DFT results

| Compound | Space group | Case | Theory | Result |
|---|---|---|---|---|
| CaCO | I4mm | - | MACE-MPA-0 (machine-learned potential) | lowest optical phonon at the zone centre (negative if imaginary) 114.6 cm⁻¹ |
| tetragonal NiFe<sub>2</sub> | I4/mmm | neutral V<sub>Fe</sub>, 27-atom cell | r²SCAN | density of states within about 0.4 eV of the Fermi level 0.666 states/eV per atom; spin polarisation near the Fermi level -59.09 %; net spin moment of the cell 54.23 μB; largest spin moment on one atom 3.034 μB |